Computed values

According to MS-B86bl, a hafnium-on-titanium substitution (HfTi) (site 3 of 3) in CrTi5N6 (space group C2/m) (1 out of 15) (remark: not the ground state) has a DOS within ~0.4 eV of E_F of 0.377 states/eV per atom, a spin polarisation in the vicinity of the Fermi level of -0.37 %, a cell spin magnetic moment of 7.469 μB and a highest spin magnetic moment among all atomic sites of 2.384 μB.